Computed values

Within rigid-ion Morse (force field), Sn2GeSiO8 (#6) is found to have an energy relative to the P2/m order of 10.00 meV/atom.
Pt3LiPd (#8) was studied in PBE (remark: doubtful: it includes the strain energy of another functional's geometry), where its energy relative to the P2/m order equals 90.06 meV/atom.